r2SCAN predicts that orthorhombic Ni4SiB (Pnma) has a Ni 3d partial density of states at the Fermi level per eV per Ni atom of 0.52, a Si 3p partial density of states at the Fermi level per eV per Si atom of 0.26 and a B 2p partial density of states at the Fermi level per eV per B atom of 0.24. HSE06 gives triclinic C17H15FO3S (P-1) a calculated direct band gap of 4.10 eV and a calculated electronic band gap E_g with SOC included of 4.07 eV. r2SCAN predicts that cubic Mn2WGa (Fm-3m) has a n(Mn 3d) per atom summed over filled states of 5.7, a Mn 3d-band center vs. E_F (occupied states) of -2.90 eV, a n(W 5d) per atom summed over filled states of 5.1, a W 5d-band center vs. E_F (occupied states) of -2.93 eV, a n(Ga 4s) per atom summed over filled states of 1.2 and a Ga 4s-band center vs. E_F (occupied states) of -7.96 eV. r2SCAN predicts that tetragonal Ti2Ni9Sn (P4/mmm) has a width of the hyperbolic region of 0.00 eV and a ⟨ε_2^inter⟩ (800–2500 nm) of 50. HSE06 gives monoclinic K3Nd3P4S16 (C2/c) (remark: 4f levels left out) a calculated direct band gap of 3.45 eV. r2SCAN gives orthorhombic ordered Mg0.5Cd0.5 (Pmma) a mean Mg Bader volume of 7.6 Å3 and a mean Cd Bader volume of 34.2 Å3. r2SCAN predicts that monoclinic Tl3AlCr2Se6 (C2/m) has a n(Tl 6s) per atom summed over filled states of 1.8, a Tl 6s-band center vs. E_F (occupied states) of -5.67 eV, a n(Tl 6p) per atom summed over filled states of 1.0, a n(Al 3p) per atom summed over filled states of 1.8, a n(Cr 3d) per atom summed over filled states of 4.7 and a Cr 3d-band center vs. E_F (occupied states) of -2.68 eV. r2SCAN+rVV10 gives monoclinic HgNpO2(TeO3)2 (C2/m) a mean Hg Bader volume of 20.4 Å3, a mean Np Bader volume of 14.4 Å3, a mean Te Bader volume of 17.7 Å3 and a mean O Bader volume of 14.5 Å3.